Computed values

Nb_2 cluster on 1L-MoSe2 (most stable isomer lying flat on the surface) was studied in r2SCAN+rVV10, where its shortest Nb-Nb internuclear distance in the cluster equals 2.31 Å, its shortest distance to a surface Se atom equals 2.44 Å, its Bader charge transfer from the cluster to the support (positive when the cluster loses electrons) equals 1.33 e, its cluster-projected net spin moment, Hirshfeld scheme equals 1.2 μ_B and its binding energy of the cluster to the surface, relative to the free cluster in the same frozen geometry (positive if bound) equals 2.70 eV.